First-principles data

[r²SCAN + one-dimensional multiphonon theory with HSE06 coupling] gallium(III) nitride (GaN), W in an interstitial position, total magnetization (μB): 1 for q = +5, 0 for q = +4 (remark: an unsure charge correction; one charge would lose its carrier to a band; other routes probably dominate; such values missed their lab check badly, and real capture can be far faster): electron-capture cross section of the +5 charge state at 300 K, direct multiphonon process = 2e-24 cm²
[RPBE//rev-vdW-DF2] HBr adsorbate on the Si termination of TiSi(210) (axis convention b < c < a) (remark: the same calculation in rev-vdW-DF2 missed its lab check): energy of adsorption (negative = exothermic) = -0.10 eV
[a collision-limit estimate on PBE0-D3(BJ) with Lindemann falloff] the gas-phase reaction Al(dmap)(CH3)2 → Al(CH3)2 + dmap, dmap: 1-dimethylamino-2-propoxide (remark: not checked against measurements): log10 of the upper limit to the rate constant in s⁻¹ at 300 °C in 100 Pa of N₂ = -28.4
[PW6B95-D3(BJ)//ωB97X-D3(BJ)] the product complex of the gas-phase reaction Ru(EtCp)(dmpd) + SiH(NH2)3 → RuH(dmpd) + Si(NH2)3(cyclo[C(CH2CH3)CHCHCHCH]), singlet; second reactant: a molecular model of a hydride on nitride; surface modeled: silicon nitride; dmpd: 2,4-dimethylpentadienyl (remark: not checked against measurements): ΔH_298 with respect to the isolated reactants = 88.7 kJ/mol
[LAK on r²SCAN geometries] amorphous InGaZnO4, O atom (bonded to 2 Ga and 1 Zn; 3.10 Å from the defect) at interstitial H (charge -1; as a hydroxyl; nearest metals Ga at 2.4 Å, Zn at 2.7 Å, In at 2.7 Å, Ga at 2.9 Å and Ga at 3.0 Å) (remark: such values missed their lab check; a learned potential made the glass; metals trap two of the electrons, and in HSE06 such forms are almost never as stable as charge +1; includes a lasting rearrangement of the glass): nuclear quadrupole coupling constant C_Q of ¹⁷O = 5.54 MHz
[r²SCAN molecular dynamics] graphite(0001), one impact of a neutral 48 eV Ar atom, incident along the normal, aimed at a point 0.1 Å from the highest C atom, on a line that passes 0.10 Å from C at the top and 1.36 Å from C at the top, slab at 0 K, depths below the host's highest atom, negative above it (remark: one trajectory, not a mean): net potential-energy increase ΔEp after 0.9 fs = -0.03 eV, net potential-energy increase ΔEp after 5.1 fs = 0.20 eV, net potential-energy increase ΔEp after 9.4 fs = 2.29 eV, net potential-energy increase ΔEp after 14 fs = 11.07 eV, net potential-energy increase ΔEp after 18.3 fs = 21.99 eV, net potential-energy increase ΔEp after 20.5 fs = 21.96 eV
[ωB97M-V/SMD//B3LYP-D4] the second intermediate in the aqueous cleavage of the Si-O bond of Si(OH)-O at a corner of the cage Si4O6, whose other corners bear H (a cluster model of SiO2) by water, 3 further explicit waters, in pure water, associative path; at this point: adduct: Si-O Wiberg bond order (bond to the leaving group) = 0.53, central Si atomic charge (IAO) = 1.86 e, leaving-oxygen IAO charge = -1.03 e
[DFT (r2SCAN)] alpha-quartz silicon dioxide (P3₂21), P-vacancy pair (P(Si)–V(O)), charge -1, atom: P with 2 O at 1.67 to 1.68 Å and 1 Si at 2.33 Å, part of the defect: ground-state Bader charge of P = 1.02 e